Computed values

At the HSE06 ΔSCF on r2SCAN+rVV10 geometries level, a C atom (in C9H27N3Sn; bonded to 3 H and C; one of 2 alike) of reacted Sn(iPr)(NMe2)3 (turned into C9H27N3Sn (with H2 from the slab, on O)) on α-cristobalite SiO2(101) with 4.9 single silanols per nm² (coverage 0.61 per nm²) (remark: its lab check passed, but had no case like this; other products may be lower) shows a C 1s binding energy (referenced to the vacuum level of the adsorbate-free surface, calibrated to one measured line) of 290.46 eV.